Computed values

1. Na2B12I12 in P-1, vacant iodine site (Va(I)), 2i, frac. coords. 0.33 0.49 0.24, atomic μ fixed by the host's decomposition phases: r2SCAN+rVV10 with HSE06 band edges formation energy with the Fermi level at midgap 1.80 eV